AuCuAg2 [P4/mmm] by HISS (remark: doubtful: the cell and its end members may not have kept one structure) => energy of mixing from AuCu3 and AuAg3 in the Pm-3m structure 44.91 meV/atom